compound & space group & system & theory & result & lab value \\
\hline
As1 Au1 S1 & Pca2$_1$ & - & vdW-DF3-opt2 & theoretical density 7.68 g/cm³; energy relative to competing phases 5 meV per atom & - \\
CsCl-type thorium monotelluride & - & - & r2SCAN & theoretical density 10.36 g/cm³; energy relative to competing phases -58 meV per atom; cohesive energy (E$_{coh}$) 5.35 eV atom⁻¹; density of states at the Fermi level 0.43 per eV per atom & density = 10.65 g/cm³ (CsCl type, X-ray density) \\
4H-barium ruthenate & - & non-spin-polarized & r2SCAN & theoretical density 7.06 g/cm³; cohesive energy (E$_{coh}$) 5.39 eV atom⁻¹; density of states at the Fermi level 0.674 per eV per atom & - \\
zinc-blende InSb & F-43m & - & r2SCAN & theoretical density 5.58 g/cm³; cohesive energy (E$_{coh}$) 2.72 eV atom⁻¹; density of states at the Fermi level 0.001 per eV per atom & density = 5.77 g/cm³ (300 K), cohesive energy = 2.8 eV per atom (zincblende) \\